TaCr2AlC2 in No. 194 | r²SCAN | net magnetic moment μ: 0.65 μB per atom
MgGd3O in No. 166 | GGA-PBEsol | net magnetic moment μ: 0.00 μB per atom
NdAgIn3 in I4mm | mBEEF | net magnetic moment μ: 0.75 μB per atom
Dy2CuGa in No. 123, -0.75% uniaxial strain parallel to [001] | HISS (remark: not the ground state) | net magnetic moment μ: 2.59 μB per atom
Fe2PtCo2NiGa2 in No. 115 | GGA-PBEsol | net magnetic moment μ: 1.00 μB per atom
Mn3CoNi4 in No. 123, -3% equibiaxial strain in (001) | GGA-PBEsol | net magnetic moment μ: 0.78 μB per atom
LaCo in P63/mmc, +1% biaxial strain in the (0001) plane | optB88-vdW (remark: doubtful) | net magnetic moment μ: 0.24 μB per atom
Fe3Al in Fm-3m, +2% biaxial strain in the (111) plane, other dimensions held | LDA | net magnetic moment μ: 1.30 μB per atom; vs experiment: unstrained Fe3Al (Fm-3m): saturation moment per atom = 1.3 μB
W2VS4Se2 in No. 156, FM | LDA | net magnetic moment μ: 0.06 μB per atom
VCu8 in No. 139, uniaxial strain ∥ [001]: +4.5%, transverse dimensions constant | HSE06 (remark: not the ground state) | net magnetic moment μ: 0.34 μB per atom
CrAs in No. 109 | r²SCAN | net magnetic moment μ: 1.50 μB per atom; vs experiment: CrAs (zincblende, F-43m): saturation moment per atom = 1.5 μB (film, 300 K, epitaxial on GaAs(001), field in plane, SQUID magnetometry)
Ca2V3O8 in No. 12, +1.5% equibiaxial strain in (001) | HISS | net magnetic moment μ: 0.23 μB per atom
Ni2Co5Cu in No. 65, using the Pt2Co5Cu cell parameters | MS-B86bl | net magnetic moment μ: 1.31 μB per atom
EuCu4P3 in No. 123 | optPBE-vdW | net magnetic moment μ: 0.83 μB per atom
Fe10CoNi in No. 2 | LDA | net magnetic moment μ: 2.31 μB per atom
Fe5CoRh2 in No. 139, -1.5% equibiaxial strain in (001) | GGA-PBEsol | net magnetic moment μ: 2.21 μB per atom
FeO in No. 186, using the CoO cell parameters | HSE06 | net magnetic moment μ: 2.00 μB per atom
TaMnPd6 in P4/mmm | r²SCAN+SOC | net magnetic moment μ: 0.58 μB per atom
VMnCoCu in No. 47 | GGA-PBEsol (remark: doubtful) | net magnetic moment μ: 0.44 μB per atom
Hf4CrC2N3 in No. 107 | GGA-PBEsol (remark: not the ground state) | net magnetic moment μ: 0.21 μB per atom
NbMnFeGa in No. 215 | HSE06 | net magnetic moment μ: 1.28 μB per atom
Ba2CoOsO6 in No. 123, P4/mmm chemical order, 67% hetero-pairs | GGA-PBEsol | net magnetic moment μ: 0.39 μB per atom
FeCo3Ni2 in No. 38 | GGA-PBEsol | net magnetic moment μ: 1.40 μB per atom
FePd7 in Fm-3m | GGA-PBEsol | net magnetic moment μ: 0.65 μB per atom